Calculated properties

* gaseous IrF(CO), name: carbonylfluoroiridium: ωB97M-V//ωB97X-D3(BJ) (remark: the singlet is spin-contaminated, so the true gap is probably about twice this) electronic energy of the singlet relative to the triplet 0.21 eV